Simulation summary

1. Cr₂N₄NaY [I4̄]: r2SCAN+rVV10 D_calc 4.50 g/cm3, cohesive energy per atom 4.88 eV/atom, electronic density of states at the Fermi level N(E_F) 0.222 per eV per atom
2. K₃NaO₂ [Ibam]: HSE06 hybrid DFT net magnetization 0.00 μ_B/atom
3. Ta2IrB6 [P-6m2], no spin: DFT (PBE) ΔE_f -0.45 eV/atom
4. NdScSi [I4/mmm]: DFT (PBE) volume per atom 24.4 Å³/atom